Calculations on Sc3Ni2Si3 (scandium nickel silicide) (space group #63) with r2SCAN meta-GGA yield a mass density of 4.47 g/cm^3, an energy relative to competing phases of -3 meV per atom, a cohesive energy per atom of 5.33 eV atom⁻¹ and a DOS at the Fermi level of 0.31 per eV per atom.